{"formula": "a-SiO₂ with an OH site density of 4.1 sites/nm²", "case": "reaction CF3C2H4SH → C3H4F3S* + H* (by S-H scission, opening one of the surface's Si-O bonds), 1.45 nm² supercell, gas pressure 10 Pa", "xc": "transition-state theory on optB88-vdW//r²SCAN+rVV10", "remark": "r2SCAN+rVV10 missed its lab check on sticking probabilities; a lower path may exist; one patch of a glass that a learned potential made; the slab has a lower form; with estimated vibrations", "log10 of the rate constant of the reaction from the adsorbed state in s⁻¹ (250 °C)": -2.8}
{"formula": "pristine Ru(0001)", "case": "reaction [C6H5N]H* + Ta(NMe2)5 → [C6H5N]Ta(NMe2)4* + HNMe2 (Ta(NMe2)5 = pentakis(dimethylamido)tantalum) at a full inhibitor layer of aniline (bound by aniline → C6H6N* + ½ H2; 1.9 per nm²), 1.57 nm² supercell, gas pressure 10 Pa", "xc": "transition-state theory on optB88-vdW//r²SCAN+rVV10", "remark": "not checked against measurements; with estimated vibrations", "log10 of the rate constant of the reaction from the adsorbed state in s⁻¹ (250 °C)": -0.2}
{"formula": "pristine W(110)", "case": "reaction [CH2O]* + HfCp2Me2 → Me* + [CH2O]Hf(C5H5)2Me* (HfCp2Me2 = bis(cyclopentadienyl)dimethylhafnium) at a full inhibitor layer of trimethoxy(propyl)silane (bound by Si(nPr)(OMe)3 → SiC5H13O2* + CH2O* + ½ H2; 2.0 per nm²), 1.48 nm² supercell, gas pressure 10 Pa", "xc": "transition-state theory on rev-vdW-DF2//r²SCAN+rVV10", "remark": "not checked against measurements; an unconfirmed saddle; with estimated vibrations", "log10 of the rate constant of the reaction from the adsorbed state in s⁻¹ (250 °C)": -3.3}
{"formula": "amorphous WO₃ with 4.1 OH/nm² (model of the native oxide on W)", "case": "reaction HfCp2Me2 → Hf(C5H5)2Me* + Me* (HfCp2Me2 = bis(cyclopentadienyl)dimethylhafnium), 1.46 nm² supercell, gas pressure 10 Pa", "xc": "transition-state theory on rev-vdW-DF2//r²SCAN+rVV10", "remark": "this method missed its lab check on sticking probabilities; one patch of a glass that a learned potential made; with estimated vibrations", "log10 of the rate constant of the reaction from the adsorbed state in s⁻¹ (250 °C)": 6.1}
{"formula": "pristine Mo(110)", "case": "reaction [C4H4N]* + MoO2Cl2 → Cl* + [C4H4N]MoO2Cl* at a full inhibitor layer of pyrrole (bound by pyrrole → C4H4N* + ½ H2; 4.6 per nm²), 1.54 nm² supercell, gas pressure 10 Pa", "xc": "transition-state theory on rev-vdW-DF2//r²SCAN+rVV10", "remark": "not checked against measurements; from a constrained structure, not a true saddle; the adsorbed precursor is ionized, so this holds only at about one per cell; with estimated vibrations", "log10 of the rate constant of the reaction from the adsorbed state in s⁻¹ (400 °C)": 5.1}
{"formula": "amorphous MoO3 with 4.1 OH per nm² (a model of molybdenum's native oxide), carrying the product of O-H* + MoO2Cl2 → O-MoO2Cl* + HCl", "case": "reaction MoO2Cl* + H2 → MoHOCl(OH)*, 1.46 nm² supercell, gas pressure 10 Pa", "xc": "transition-state theory on optB88-vdW//r²SCAN+rVV10", "remark": "not checked against measurements; one patch of a glass that a learned potential made; the precursor's own reaction is doubtful", "log10 of the rate constant of the reaction from the adsorbed state in s⁻¹ (250 °C)": -5.6}
{"formula": "bare Cu(111)", "case": "reaction SiH3(NiPr2) → C6H16NSi* + H* (by C-H scission; SiH3(NiPr2) = (diisopropylamino)silane) at a full inhibitor layer of butanethiol (bound by BuSH → C4H9S* + ½ H2; 6.1 per nm²), 1.48 nm² cell, gas at 10 Pa", "xc": "transition-state theory on optB88-vdW//r²SCAN+rVV10", "remark": "not checked against measurements; a surface atom is drawn up, over an unknown barrier; from a constrained structure, not a true saddle; with estimated vibrations", "log10 of the rate constant of the reaction from the adsorbed state in s⁻¹ (250 °C)": -31.5}
{"formula": "amorphous HfO2 with 6.7 OH per nm²", "case": "reaction CF3C2H4SH → C3H4F3S* + H* (by S-H scission), 1.19 nm² cell, gas at 10 Pa", "xc": "transition-state theory on rev-vdW-DF2//r²SCAN+rVV10", "remark": "this method missed its lab check on sticking probabilities; one patch of a glass that a learned potential made; with estimated vibrations", "log10 of the rate constant of the reaction from the adsorbed state in s⁻¹ (250 °C)": 12.7}
{"formula": "F-terminated amorphous Al₂O₃ (7.2 F nm⁻²)", "case": "reaction MoOCl4 → MoOCl3* + Cl*, 1.11 nm² supercell, gas pressure 10 Pa", "xc": "transition-state theory on rev-vdW-DF2//r²SCAN+rVV10", "remark": "this method missed its lab check on sticking probabilities; includes a rearrangement of the surface; one patch of a glass that a learned potential made; the slab has a lower form; with estimated vibrations", "log10 of the rate constant of the reaction from the adsorbed state in s⁻¹ (250 °C)": 5.9}
{"formula": "amorphous Si₃N₄ surface with 4.3 NH₂ nm⁻² and 4.3 NH nm⁻²", "case": "reaction N-H* + Mo(MeCp)(CO)2(NO) → N-Mo(CO)2(NO)* + MeCpH (Mo(MeCp)(CO)2(NO) = dicarbonyl(methylcyclopentadienyl)(nitrosyl)molybdenum), 1.16 nm² supercell, gas pressure 10 Pa", "xc": "transition-state theory on ωB97M-V//r²SCAN+rVV10", "remark": "r2SCAN+rVV10 missed its lab check on sticking probabilities; its edge-sharing tetrahedra may be unusually reactive; one patch of a glass that a learned potential made; the slab has a lower form; with estimated vibrations", "log10 of the rate constant of the reaction from the adsorbed state in s⁻¹ (250 °C)": -4.5}
{"formula": "a-TiO₂ with an OH site density of 4.1 sites/nm²", "case": "reaction O-H* + Ru(EtCp)(NC4H4) → O-Ru(NC4H4)* + EtCpH (Ru(EtCp)(NC4H4) = (ethylcyclopentadienyl)(pyrrolyl)ruthenium), 1.46 nm² supercell, gas pressure 10 Pa", "xc": "transition-state theory on optB88-vdW//r²SCAN+rVV10", "remark": "r2SCAN+rVV10 missed its lab check on sticking probabilities; one patch of a glass that a learned potential made; the saddle may be that of another motion; with estimated vibrations", "log10 of the rate constant of the reaction from the adsorbed state in s⁻¹ (250 °C)": -4.9}
{"formula": "hydroxylated monoclinic ZrO₂(1̄11) facet bearing 4.5 bridging OH groups per square nanometer", "case": "reaction [C5H7O2]* + MoO2Cl2 → Cl* + [C5H7O2]MoO2Cl* at a full inhibitor layer of acetylacetone (enol) (bound by Hacac + OH* → C5H7O2* + H2O; 3.0 per nm²), less one molecule per cell,, 1.33 nm² supercell, gas pressure 10 Pa", "xc": "transition-state theory on rev-vdW-DF2//r²SCAN+rVV10", "remark": "not checked against measurements; the reference layer relaxed to a lower form; with estimated vibrations", "log10 of the rate constant of the reaction from the adsorbed state in s⁻¹ (400 °C)": 4.6}
{"formula": "Cu2O(100) with 5.6 bridging OH per nm² (a model of copper's native oxide)", "case": "reaction MoF6 → MoF5* + F*, 1.43 nm² cell, gas at 10 Pa", "xc": "transition-state theory on rev-vdW-DF2//r²SCAN+rVV10", "remark": "this method missed its lab check on sticking probabilities; a spin crossing wasn't calculated; a structure isn't fully relaxed; an electron probably moves on adsorption; the adsorbed molecule is an ion; with estimated vibrations", "log10 of the rate constant of the reaction from the adsorbed state in s⁻¹ (250 °C)": 3.1}
{"formula": "bare TiN(100)", "case": "reaction Ru(EtCp)(dmpd) → Ru(dmpd)* + EtCp* (Ru(EtCp)(dmpd) = (2,4-dimethylpentadienyl)(ethylcyclopentadienyl)ruthenium) at a full inhibitor layer of pyridine (bound by pyridine → C5H4N* + ½ H2; 4.5 per nm²), 1.78 nm² cell, gas at 10 Pa", "xc": "transition-state theory on optB88-vdW//r²SCAN+rVV10", "remark": "not checked against measurements; from a constrained structure, not a true saddle; with estimated vibrations", "log10 of the rate constant of the reaction from the adsorbed state in s⁻¹ (250 °C)": -60.5}
{"formula": "amorphous Ta2O5 with 4.7 OH per nm²", "case": "reaction [C2H3O2]H* + Hf(NMe2)4 → [C2H3O2]Hf(NMe2)3* + HNMe2 (Hf(NMe2)4 = tetrakis(dimethylamido)hafnium) at a full inhibitor layer of acetic acid (bound by AcOH + OH* → C2H3O2* + H2O; 3.9 per nm²), less one molecule per cell,, 1.27 nm² cell, gas at 10 Pa", "xc": "transition-state theory on rev-vdW-DF2//r²SCAN+rVV10", "remark": "not checked against measurements; one patch of a glass that a learned potential made; the slab has a lower form; with estimated vibrations", "log10 of the rate constant of the reaction from the adsorbed state in s⁻¹ (250 °C)": 10.7}
{"formula": "pristine Co(0001)", "case": "reaction Mo(MeCp)(CO)2(NO) → C8H6MoNO3* + H* (by C-H scission; Mo(MeCp)(CO)2(NO) = dicarbonyl(methylcyclopentadienyl)(nitrosyl)molybdenum), 0.84 nm² supercell, gas pressure 10 Pa", "xc": "transition-state theory on optB88-vdW//r²SCAN+rVV10", "remark": "r2SCAN+rVV10 missed its lab check on sticking probabilities; other bonds change too; with estimated vibrations", "log10 of the rate constant of the reaction from the adsorbed state in s⁻¹ (250 °C)": 2.0}